{"compound": "In2O7Si2", "space_group": "C2/m", "system": "V_O^{0} center", "method": "HSE", "total magnetic moment difference (cell with one vacancy minus perfect cell) [Bohr magnetons]": 0.00}
{"compound": "Ag2I6KPr", "space_group": "C2", "method": "HSE", "remark": "4f levels left out", "theoretical minimum direct band gap [eV]": 3.31, "theoretical band gap including spin-orbit coupling [eV]": 3.07}